Simulation summary

CaAl2O4 [P21/m] | r2SCAN+D4 | average high-frequency dielectric constant: 3.083 | polarization-averaged long-wavelength refractive index: 1.756 [expt.: CaAl2O4 (P21/c): refractive index 1.643 (at 589 nm, single value)]
BeCd2S3 [Cmc21] | SG4 | average high-frequency dielectric constant: 5.987 | polarization-averaged long-wavelength refractive index: 2.447
CsSnCl3 (cesium trichlorostannate) [Pnma] | r2SCAN | average high-frequency dielectric constant: 3.396 | polarization-averaged long-wavelength refractive index: 1.843
MgAl2HfO6 [R3] | EV93 | average high-frequency dielectric constant: 3.596 | polarization-averaged long-wavelength refractive index: 1.896 | double refraction (n_e − n_o): -0.046
Rb2NaAgTiSe4 [C222], at 8 GPa | r2SCAN+D3(BJ)-ATM (remark: doubtful) | average high-frequency dielectric constant: 5.335 | polarization-averaged long-wavelength refractive index: 2.310
Ag2ZnCl4 [I-4] | r2SCAN+D4 | average high-frequency dielectric constant: 3.327 | polarization-averaged long-wavelength refractive index: 1.824 | double refraction (n_e − n_o): -0.041
MgPo (magnesium polonide) [F-43m] | r2SCAN | average high-frequency dielectric constant: 6.065 | polarization-averaged long-wavelength refractive index: 2.463 | double refraction (n_e − n_o): 0.000
Mg2Zn2STe3 [Pmm2], +3% uniaxial strain along [100] | PBEsol (remark: doubtful) | average high-frequency dielectric constant: 6.905 | polarization-averaged long-wavelength refractive index: 2.628
K2Li4LaAcAs4 [C2/m], biaxially strained by -0.5% in the (001) plane | PBEsol (remark: doubtful) | average high-frequency dielectric constant: 9.411 | polarization-averaged long-wavelength refractive index: 3.068
BeHgMg2Se4 [R3m], on the lattice of BeHgMg2S4 | PBEsol (remark: doubtful) | average high-frequency dielectric constant: 6.500 | polarization-averaged long-wavelength refractive index: 2.550
NbRuP [F-43m] | AK13 | average high-frequency dielectric constant: 20.52 | polarization-averaged long-wavelength refractive index: 4.529 | double refraction (n_e − n_o): 0.000
Rb5TlC2O6F2 [Pm] | r2SCAN+D3(BJ)-ATM | average high-frequency dielectric constant: 2.546 | polarization-averaged long-wavelength refractive index: 1.596
Th2NAsO [P3m1], biaxially strained by +0.5% in the (0001) plane | PBEsol (remark: doubtful) | average high-frequency dielectric constant: 9.973 | polarization-averaged long-wavelength refractive index: 3.158
AgBSeS [Cc] | PBEsol | average high-frequency dielectric constant: 6.914 | polarization-averaged long-wavelength refractive index: 2.629
Ac4SeS3Br4 [I-42m] | PBEsol | average high-frequency dielectric constant: 5.122 | polarization-averaged long-wavelength refractive index: 2.263 | double refraction (n_e − n_o): -0.105
Be4Se3O [P-43m] | r2SCAN | average high-frequency dielectric constant: 5.487 | polarization-averaged long-wavelength refractive index: 2.342 | double refraction (n_e − n_o): 0.000
Rb2Ca2SbBi [P4mm], -3% [100] uniaxial strain | PBEsol (remark: doubtful) | average high-frequency dielectric constant: 6.595 | polarization-averaged long-wavelength refractive index: 2.568
RbBeCl3 [Cmc21] | PBEsol+D3(BJ) | average high-frequency dielectric constant: 2.563 | polarization-averaged long-wavelength refractive index: 1.601
CsAuF6 [R-3m] | LDA | average high-frequency dielectric constant: 2.466 | polarization-averaged long-wavelength refractive index: 1.570 | double refraction (n_e − n_o): 0.013 | lowest zone-center optical phonon frequency (negative if imaginary): -71.92 cm⁻¹
BeTe (beryllium telluride) [F-43m] | HLE16 | average high-frequency dielectric constant: 6.271 | polarization-averaged long-wavelength refractive index: 2.504 | double refraction (n_e − n_o): 0.000 [expt.: electronic permittivity 7 (zinc blende, 298 K, infrared reflection), refractive index 2.65 (at 589 nm)]
Na2TlBiI4Br2 [P1] | r2SCAN | average high-frequency dielectric constant: 4.322 | polarization-averaged long-wavelength refractive index: 2.079
NbGaF6 [P312] | PBEsol | average high-frequency dielectric constant: 2.522 | polarization-averaged long-wavelength refractive index: 1.588 | lowest zone-center optical phonon frequency (negative if imaginary): 26.01 cm⁻¹
Mg2ZnCdSe4 [I-4] | r2SCAN+D3(BJ) | average high-frequency dielectric constant: 5.178 | polarization-averaged long-wavelength refractive index: 2.275 | double refraction (n_e − n_o): 0.010
Zn3CdIn2P2N8 [P1] | r2SCAN+D4 | average high-frequency dielectric constant: 5.568 | polarization-averaged long-wavelength refractive index: 2.360